{"formula": "(001) scheelite-type EuMoO4 surface", "case": "t_film = 11.5 Å", "xc": "r2SCAN", "ionisation energy [eV]": 3.75}
{"formula": "CaPtH4", "case": "thin film exposing the (001) face, film thickness ~10 Å, plane indexed on the ordered lattice, F replacing the outermost H atoms", "xc": "TM", "ionisation energy [eV]": 4.81}
{"formula": "(11-20) In2O3 surface", "sg": "R-3", "case": "t_film = 5.5 Å", "xc": "PBEsol", "ionisation energy [eV]": 6.60, "measured": "In2O3 (Ia-3): ionisation energy = 8.15 eV"}
{"formula": "(100) BaZrN2 surface", "sg": "P4/nmm", "case": "t_film = 8.3 Å", "xc": "HSE12s", "ionisation energy [eV]": 3.24}
{"formula": "ScAgTe2", "sg": "R3m", "case": "(11-20) surface, 6.3 Å film", "xc": "PBEsol", "ionisation energy [eV]": 5.17}
{"formula": "(110) AgBO2 surface", "sg": "I-42d", "case": "t_film = 8.2 Å", "xc": "r2SCAN", "ionisation energy [eV]": 5.86}
{"formula": "(100) stannite Cu2HgGeTe4 surface", "case": "t_film = 9.2 Å", "xc": "LDA", "ionisation energy [eV]": 4.98}
{"formula": "Gd2O2Te", "sg": "I4/mmm", "case": "(101) surface, 3.7 Å film", "xc": "r2SCAN", "ionisation energy [eV]": 3.66}
{"formula": "Al2WO6", "sg": "P-31m", "case": "(11-20) surface, 9.5 Å film", "xc": "sX-LDA", "ionisation energy [eV]": 8.95}
{"formula": "(100) AcHO2 surface", "sg": "P21/m", "case": "t_film = 4.3 Å", "xc": "PBEsol", "ionisation energy [eV]": 4.58}
{"formula": "N2S3Cl2", "sg": "P21", "case": "sheet, 1 layer", "xc": "r²SCAN+D4", "remark": "doubtful", "ionisation energy [eV]": 6.33}
{"formula": "(11-20) CaBe2P2 surface", "sg": "P-3m1", "case": "t_film = 9.3 Å", "xc": "HSE06", "ionisation energy [eV]": 4.42}
{"formula": "(11-20) CdAlAsSe surface", "sg": "R3m", "case": "t_film = 4.1 Å", "xc": "PBEsol+D3(BJ)", "ionisation energy [eV]": 5.78}
{"formula": "(11-20) SrMnF6 surface", "sg": "R-3m", "case": "t_film = 10.7 Å", "xc": "PBEsol+U", "ionisation energy [eV]": 8.86}
{"formula": "BaN3Cl", "sg": "P21/m", "case": "(010) surface, 4.4 Å film", "xc": "HSE06", "ionisation energy [eV]": 7.25}
{"formula": "(001) La2GaN3 surface", "sg": "C2/c", "case": "t_film = 17.8 Å", "xc": "HISS", "ionisation energy [eV]": 4.73}
{"formula": "Na2Cu2ZrS4", "sg": "C2/m", "case": "(001) surface, 13.0 Å film", "xc": "mBEEF", "ionisation energy [eV]": 2.96}
{"formula": "(11-20) CrAlF6 surface", "sg": "R-3", "case": "t_film = 12.4 Å", "xc": "HSE06", "ionisation energy [eV]": 10.13}
{"formula": "(11-20) ScIn3GaN5 surface", "sg": "R3m", "case": "t_film = 3.4 Å", "xc": "HSE06", "ionisation energy [eV]": 5.32}
{"formula": "Bi2In3SbTe9", "case": "sheet", "xc": "r²SCAN+rVV10+SOC", "remark": "doubtful", "ionisation energy [eV]": 5.35}
{"formula": "MgTiN2", "sg": "R-3m", "case": "(11-20) surface, 4.5 Å film", "xc": "HISS", "ionisation energy [eV]": 4.60}
{"formula": "SnTeS4", "sg": "P2/m", "case": "sheet, 4 layers", "xc": "LDA", "ionisation energy [eV]": 6.04}
{"formula": "(010) InMnF3 surface", "sg": "Ama2", "case": "t_film = 13.5 Å", "xc": "PBEsol", "remark": "not the ground state", "ionisation energy [eV]": 4.38}
{"formula": "MgSbSe2Br", "case": "(110) film, about 11 Å thick (on the ordered crystal's own axes), with Cl for the outermost Br", "xc": "r2SCAN", "ionisation energy [eV]": 6.00}